{"compound": "HfIrSi", "space_group": "Pnma", "method": "DFT (r2SCAN)", "heat of formation [eV atom⁻¹]": -1.2}
{"compound": "CaAl₂O(BO₃)₂", "space_group": "R32", "method": "r2SCAN+rVV10", "cell volume per atom [A^3/atom]": 13}